Crystal & Symmetry & System & Theory & Remark & Result \\
\hline
LiNbO3 & P2_1/c, monoclinic & uniaxial strain ε = -2.25% along [100] & PBEsol & - & longest center-to-vertex distance in the Li coordination polyhedron 2.230 Å; mean transverse normal strain 0.522 % \\
LiGaO2 & Pna2_1, orthorhombic & biaxially strained by -0.5% in the (010) plane & PBE & - & longest center-to-vertex distance in the Li coordination polyhedron 2.004 Å; strain component in the direction normal to (010) 0.425 % \\
Li3Ag3Sn2 & Pmm2 & - & PBEsol & - & longest center-to-vertex distance in the Li coordination polyhedron 2.996 Å \\
KLi4NbO5 & P-1, triclinic & biaxially strained by -1.5% in the (001) plane & PBEsol & - & longest center-to-vertex distance in the Li coordination polyhedron 2.146 Å; strain component in the direction normal to (001) 1.079 % \\
LiBO2 & P2_1/c, monoclinic & biaxially strained by -0.5% in the (001) plane & r²SCAN & - & longest center-to-vertex distance in the Li coordination polyhedron 1.969 Å \\
RbLiTa2O6 & Pmm2, orthorhombic & uniaxial strain ε = +1% along [100] & PBEsol & - & longest center-to-vertex distance in the Li coordination polyhedron 2.092 Å; mean transverse normal strain -0.213 % \\
LiBSe2 & Cm, monoclinic & P = 15 GPa & PBEsol & - & longest center-to-vertex distance in the Li coordination polyhedron 2.400 Å; volume change -24.82 % \\
monoclinic LiYO2 & P2_1/c, monoclinic & biaxially strained by -1.2% in the (001) plane & PBE & - & longest center-to-vertex distance in the Li coordination polyhedron 1.975 Å; strain component in the direction normal to (001) 1.095 % \\
wurtz-stannite Li2CdSnS4 & - & biaxially strained by -1.5% in the (010) plane & r²SCAN & - & longest center-to-vertex distance in the Li coordination polyhedron 2.451 Å; strain component in the direction normal to (010) 1.495 % \\
NaLiNi2O4 & C2/m, monoclinic & biaxially strained by +1% in the (001) plane & PBE & - & longest center-to-vertex distance in the Li coordination polyhedron 2.263 Å; strain component in the direction normal to (001) -0.936 % \\
LiAgCSe3 & Cc, monoclinic & P = 3 GPa & PBEsol & - & longest center-to-vertex distance in the Li coordination polyhedron 3.021 Å; volume change -7.562 % \\
LiAgSe & P2_1, monoclinic & biaxially strained by +0.5% in the (001) plane & PBEsol & - & longest center-to-vertex distance in the Li coordination polyhedron 3.396 Å; strain component in the direction normal to (001) -0.517 % \\
Li2FeO3 & Cmc2_1, orthorhombic & - & PBEsol & - & longest center-to-vertex distance in the Li coordination polyhedron 2.013 Å \\
NaLiSb2Se4 & Pmm2, orthorhombic & - & r²SCAN & - & longest center-to-vertex distance in the Li coordination polyhedron 2.858 Å \\
LiC & Immm, orthorhombic & biaxially strained by +1.5% in the (001) plane & PBEsol & doubtful & longest center-to-vertex distance in the Li coordination polyhedron 2.538 Å \\
LiCrPBr & P3m1, trigonal & biaxially strained by +3% in the (0001) plane & PBEsol & doubtful & longest center-to-vertex distance in the Li coordination polyhedron 2.783 Å \\
Ag3LiS2 & Ibam, orthorhombic & uniaxial strain ε = +0.75% along [100] & PBEsol & - & longest center-to-vertex distance in the Li coordination polyhedron 2.419 Å \\
LiFeNbO4 & Imma & +2.4% uniaxial strain along [100] & LDA & - & longest center-to-vertex distance in the Li coordination polyhedron 1.987 Å; mean transverse normal strain -0.731 % \\
LiCu4BiO4 & C2, monoclinic & biaxially strained by -1% in the (001) plane & PBEsol & - & longest center-to-vertex distance in the Li coordination polyhedron 2.066 Å; strain component in the direction normal to (001) 0.887 % \\
Li3AlAs2Mo2O14 & P-1, triclinic & uniaxial strain ε = +1.2% along [001] & PBE & - & longest center-to-vertex distance in the Li coordination polyhedron 2.394 Å; mean transverse normal strain -0.242 % \\
Li2TaNbO6 & C2, monoclinic & uniaxial strain ε = +2.4% along [010] & PBEsol & - & longest center-to-vertex distance in the Li coordination polyhedron 2.062 Å; mean transverse normal strain -0.205 % \\
LiHfZr2 & Pmm2 & -1.5% uniaxial strain along [001] & PBEsol & - & longest center-to-vertex distance in the Li coordination polyhedron 3.176 Å; mean transverse normal strain 0.489 % \\
Li3TaO4 & Pmn2_1, orthorhombic & uniaxial strain ε = +1% along [001] & r²SCAN & - & longest center-to-vertex distance in the Li coordination polyhedron 2.054 Å \\
NaLiCu2O4 & P-1 & +0.5% biaxial strain in the (010) plane & PBE & - & longest center-to-vertex distance in the Li coordination polyhedron 2.425 Å; strain component in the direction normal to (010) -0.360 % \\